Computed values

PtLa₂Si₂ (#8) | r²SCAN | formation energy -1.05 eV/atom
BaMnPdAs2 (P4/mmm) | PBE | formation energy -0.68 eV/atom
NiZnS₂ (#7) | r²SCAN | formation energy -0.64 eV/atom
HgAgCl₄ (#14) | r2SCAN+rVV10 | formation energy -0.68 eV/atom
PtMnO₄ (#109) | r2SCAN+U | formation energy -1.26 eV/atom
RuO₂F (#15) | r²SCAN | formation energy -1.23 eV/atom
VMg₂BiO₆ (#63) | r²SCAN | formation energy -2.48 eV/atom
ZrYO₂N (#164) | r²SCAN | formation energy -3.05 eV/atom
NiLuSi₂ (#63) | PBE | formation energy -0.78 eV/atom
Th3Ge2 (P4/mbm) | r²SCAN | formation energy -0.75 eV/atom
Eu₃Ge₅ (#189) | r2SCAN+rVV10 | formation energy -0.70 eV/atom
LaTlSe₂ (#194) | HSEsol | formation energy -1.54 eV/atom
GaVOs₂ (#225) | PBE | formation energy -0.21 eV/atom
GeAs₂Te₄ (#166) | r2SCAN+rVV10 | formation energy 0.14 eV/atom
AlNaS₂ (#122) | r2SCAN+rVV10 | formation energy -1.41 eV/atom
Mg₅Se₄I₂ (#164) | r2SCAN+rVV10 | formation energy -1.38 eV/atom
cubic fluoroperovskite BeRbF₃ | r2SCAN0 | formation energy -3.02 eV/atom
NbMnPb₂O₆ (#8) | r2SCAN+U | formation energy -2.10 eV/atom
FeMnNiCl₆ (#34) | r²SCAN | formation energy -1.23 eV/atom
CrTaNaH₆ (#216) | PBE | formation energy -0.03 eV/atom
Co3VO6 (R3) | r2SCAN+U | formation energy -1.60 eV/atom
FeCs₂Cl₆ (#225) | r2SCAN+U | formation energy -1.50 eV/atom
FeNbBr6 (C2/m) | r2SCAN+U | formation energy -0.94 eV/atom
Mg₂CuO₃ (#15) | r²SCAN | formation energy -2.18 eV/atom
Ta₃I₄Cl₃ (#205) | rev-vdW-DF2 | formation energy -0.87 eV/atom
Bi₅TiY₃ (#193) | r²SCAN | formation energy -0.72 eV/atom
Al₃GaGd (#107) | r²SCAN | formation energy -0.37 eV/atom
Pd₂NiRb₃F₉ (#164) | r2SCAN+U | formation energy -2.32 eV/atom
YGd₁₅O₂₀Se₄ (#156) | r²SCAN | formation energy -3.51 eV/atom
Ba2Ge (Pnma) | PBE | formation energy -0.51 eV/atom
TcPtCl₆ (#12) | r2SCAN+rVV10 | formation energy -0.81 eV/atom
KHS (#11) | r²SCAN | formation energy -0.91 eV/atom; vs measured: KHS (R-3m): formation enthalpy = -63.2 kcal/mol (298 K)